{"compound": "Sc3NiPt2In3", "space_group": "P-62m", "method": "r²SCAN", "main component Vzz of the EFG tensor at Pt [×10²¹ V/m²]": 34.7, "electric field gradient asymmetry η at the platinum nucleus": 0.00}
{"compound": "Al3 Pt1", "space_group": "Cmcm", "method": "r²SCAN", "main component Vzz of the EFG tensor at Pt [×10²¹ V/m²]": -12.8, "electric field gradient asymmetry η at the platinum nucleus": 0.55}